DFT results

Q: What does HSE give for AuTaNb2O8 (C2/c)?
A: The calculated band gap is 2.9 eV.

Q: What does r²SCAN give for Sr6Ni2MnMo3O18 (P-1)?
A: The formation energy is -2.6 eV/atom.

Q: What does r²SCAN give for the (311) facet of HfAl$_{2}$ (Cmmm, orthorhombic)?
A: The surface energy is 1.7 J/m2.

Task: estimate the r²SCAN result for NaPd$_{2}$ (P6$_{3}$/mmc, hexagonal).
Answer: formation energy -0.1 eV/atom

Task: estimate the HSE result for CuMgO2 (Cmme).
Answer: calculated band gap 3.0 eV

Task: estimate the r2SCAN+D4 result for GaTa52Se27 (I4).
Answer: density 9.73 g/cm³, energy above competing phases 73 meV/atom and states at Fermi level 0.63 per eV per atom

Task: estimate the HSE06+D3 result for HgZn(SH)SCl (P2$_{1}$/m, monoclinic).
Answer: volume 21 Å³/atom

Task: estimate the r²SCAN result for the (101) facet of MnFe$_{6}$Co (P4/mmm, tetragonal).
Answer: surface energy 2.6 J/m2

Task: estimate the HSE result for BiGeTe$_{3}$ (P$\bar{3}$1m, trigonal).
Answer: calculated least direct gap 0.76 eV

Task: estimate the r²SCAN result for La4ThO5Te3 (P4/nmm).
Answer: shear modulus 33 GPa and Young's modulus 83 GPa

Task: estimate the r²SCAN result for ordered Zr$_{2.5}$Ti$_{0.5}$N$_{2}$ (Cm, monoclinic).
Answer: net magnetic moment 0.0 μB/atom

Q: What does HSE give for Tl$_{2}$SrO$_{2}$ (P6$_{3}$/mmc, hexagonal)?
A: The calculated least direct gap is 2.32 eV and the calculated band gap with spin-orbit coupling is 2.19 eV.

Task: estimate the r²SCAN result for Zr5O2N5 (C2/m).
Answer: net magnetic moment 0.0 μB/atom

Q: What does r²SCAN give for TiBe$_{2}$C$_{2}$ (P$\bar{3}$m1, trigonal)?
A: The bulk modulus is 233 GPa.

Task: estimate the r2SCAN+U+rVV10 result for TlFe(CO$_{3}$)(TeO$_{3}$) (P1, triclinic).
Answer: formation energy -1.3 eV/atom

Task: estimate the r²SCAN result for B2 YRh (Pm$\bar{3}$m, cubic).
Answer: density 7.99 g/cm³, energy above competing phases -81 meV/atom, cohesive energy 5.65 eV/atom and states at Fermi level 0.44 per eV per atom